Computed values

At the HSE06 level, orthorhombic AsCdCs₂MgSb in I2₁2₁2₁ (remark: doubtful: it includes the strain energy of another functional's geometry) shows an E_mix (ref. Cs₂MgCdAs₂ and Cs₂MgCdSb₂, both P4̄m2) of 9.562 meV per atom. At the HSE06 level, orthorhombic AsCd₂Cs₄Mg₂Sb₃ in Fmm2 (remark: doubtful: it includes the strain energy of another functional's geometry) shows an E_mix (ref. Cs₂MgCdAs₂ and Cs₂MgCdSb₂, both P4̄m2) of 7.349 meV per atom.